Calculated properties

Compound, Case, Method, Remark, Result
iron cluster (n = 5) on a monolayer WS2 support, "lowest form found, unreacted with the surface", rev-vdW-DF2, the same calculation in r2SCAN+rVV10 missed its lab check, "binding energy per atom relative to isolated adatoms (positive = bound) 1.00 eV; binding energy of one atom to the rest of the adsorbed cluster, relative to an isolated adatom (positive if bound) 1.36 eV; energy per atom above the bulk-metal reference 2.08 eV; Eb/n relative to isolated gas-phase atoms (positive = bound) 2.95 eV"
Mg_5 on unpassivated Ge(100) p(2×2) (buckled-dimer reconstruction), "lowest form found, unreacted with the surface", GGA-PBEsol, "the same calculation in r2SCAN+rVV10 missed its lab check; an atom lies within the surface; a larger cell may hold a lower, longer shape; the flat form isn't level", binding energy per atom relative to isolated adatoms (positive = bound) 0.17 eV; energy per atom above the bulk-metal reference -0.23 eV; Eb/n relative to isolated gas-phase atoms (positive = bound) 1.95 eV; energy to split into supported clusters of 3 and 2 atoms 0.60 eV
"a 2-atom Ti cluster on bare NiSi(010), in the setting Pnma, whose b is the shortest axis", "lowest form found, including any reaction with the surface", r2SCAN+rVV10, "this method missed its lab check; may include a change of the surface itself; it reacts with the surface, and a lower structure may well be missing; the thin slab distorts; the surface is metastable, as it has a lower form", binding energy per atom relative to isolated adatoms (positive = bound) 0.15 eV; energy per atom above the bulk-metal reference -0.92 eV
"palladium cluster containing 5 atoms, supported on platinum(111)", "lowest form found, unreacted with the surface", r2SCAN+rVV10, this method missed its lab check; the program warned about an electronic state, "binding energy per atom relative to isolated adatoms (positive = bound) 0.23 eV; binding energy of one atom to the rest of the adsorbed cluster, relative to an isolated adatom (positive if bound) 0.40 eV; Eb/n relative to isolated gas-phase atoms (positive = bound) 4.01 eV; energy to split into supported clusters of 3 and 2 atoms 0.56 eV"